Simulation summary

zinc-blende GaAs (F-43m), vacancy of Ga, charge 0, spin 3/2, about C3v symmetry, nucleus: As with 3 Ga at 2.46 Å, with the most spin; DD-PBE0 on HSE06 geometries (remark: rough, as it's sensitive to the k-mesh); quadrupole coupling eQVzz/h of ⁷⁵As: 98.6 MHz